Simulation summary

crystal; case; functional; remark; result
vertically stacked bilayer of HfSSe over HfS2 (HfSSe ordered S-Hf-Se from below) in AbC BcA stacking; sites lettered from the bottom, anions in capitals, strained to a common lattice; rev-vdW-DF2; "not checked against measurements; sensitive to the choice of valence shells"; "bilayer energy minus that of the AbC AbC stacking sequence 26.33 meV per unit cell; interlayer separation measured between the facing planes of atoms 3.093 Å"
AbC CaB-stacked SnSSe on PtSe2, with SnSSe ordered S-Sn-Se from the bottom; sites lettered from the bottom, anions in capitals, strained to a common lattice; HSE06-D3(BJ) on r²SCAN+rVV10 geometries; "not checked against measurements; sensitive to the layer spacing, which this method didn't relax"; bilayer energy minus that of the AbC AbC stacking sequence 164.52 meV per unit cell
parallel bilayer of CdCl2 with its upper layer shifted 5/6 of the cell's long diagonal from AbC CaB stacking; sites lettered from the bottom, anions in capitals, AbC AbC is at 1/3; r²SCAN+rVV10; not checked against measurements; "bilayer energy minus that of the AbC AbC stacking sequence 37.50 meV per unit cell; interlayer separation measured between the facing planes of atoms 3.380 Å"
a bilayer of HfSSe (Se-Hf-S from the bottom) on HfSe2 with its upper layer shifted 7/12 of the cell's long diagonal from AbC CaB stacking; sites lettered from the bottom, anions in capitals, strained to a common lattice, AbC AbC is at 1/3; r²SCAN+rVV10; not checked against measurements; "bilayer energy minus that of the AbC AbC stacking sequence 26.35 meV per unit cell; interlayer separation measured between the facing planes of atoms 3.299 Å; electrostatic potential difference (vacuum above minus vacuum below) 67.7 mV"
ZrSSe (S-Zr-Se from the top) on PtSe2 halfway between AbC AbC and AbC BcA stacking; sites lettered from the bottom, anions in capitals, strained to a common lattice; HSE06-D3(BJ) on r²SCAN+rVV10 geometries; "not checked against measurements; sensitive to the layer spacing, which this method didn't relax"; bilayer energy minus that of the AbC AbC stacking sequence 56.01 meV per unit cell
parallel bilayer of CdCl2 on HfSe2 with its upper layer shifted 5/12 of the cell's long diagonal from AbC CaB stacking; sites lettered from the bottom, anions in capitals, strained to a common lattice, AbC AbC is at 1/3; r²SCAN+rVV10; not checked against measurements; "bilayer energy minus that of the AbC AbC stacking sequence 8.61 meV per unit cell; interlayer separation measured between the facing planes of atoms 3.164 Å; electrostatic potential difference (vacuum above minus vacuum below) 60.7 mV"
AbC CaB-stacked PtSSe on PtS2, with PtSSe ordered S-Pt-Se from the bottom; sites lettered from the bottom, anions in capitals, strained to a common lattice; HSE06-D3(BJ) on r²SCAN+rVV10 geometries; "not checked against measurements; sensitive to the layer spacing, which this method didn't relax"; bilayer energy minus that of the AbC AbC stacking sequence 215.58 meV per unit cell
a bilayer of SnSSe (Se-Sn-S from the bottom) on ZrS2 in AbC CaB stacking; sites lettered from the bottom, anions in capitals, strained to a common lattice; rev-vdW-DF2; "not checked against measurements; sensitive to the choice of valence shells"; "bilayer energy minus that of the AbC AbC stacking sequence 71.69 meV per unit cell; interlayer separation measured between the facing planes of atoms 3.561 Å"
a bilayer of SnSSe (S-Sn-Se from the bottom) on SnS2 in AbC CaB stacking; sites lettered from the bottom, anions in capitals, strained to a common lattice; LDA; not checked against measurements; "bilayer energy minus that of the AbC AbC stacking sequence 87.71 meV per unit cell; interlayer separation measured between the facing planes of atoms 3.615 Å; electrostatic potential difference (vacuum above minus vacuum below) 285.8 mV"
SnSSe/SnSe2 heterobilayer (SnSSe on top, S-Sn-Se from the bottom) with the top layer slid 1/6 of the long cell diagonal from AbC CaB stacking; sites lettered from the bottom, anions in capitals, strained to a common lattice, AbC AbC is at 1/3; r²SCAN+rVV10; not checked against measurements; "bilayer energy minus that of the AbC AbC stacking sequence 55.81 meV per unit cell; interlayer separation measured between the facing planes of atoms 3.505 Å; electrostatic potential difference (vacuum above minus vacuum below) 282.2 mV"